Simulation summary

1. orthorhombic Cu4Ag2GaSn (Amm2), +2% isotropic strain within the (010) plane: WC average DOS within approximately ±0.2 eV of the Fermi level 0.271 states/eV per atom
2. rhombohedral CdZn4S3Se2 (R3m): PET-MAD-S 1.6 (machine-learned potential) bulk elastic modulus 65 GPa
3. rhombohedral ordered In0.4Al0.6As (R3m): GGA-PBE calculated energy band gap 0.54 eV
4. trigonal Pb2CGe (P3m1): PET-OMAD-S (machine-learned potential) bulk elastic modulus 51 GPa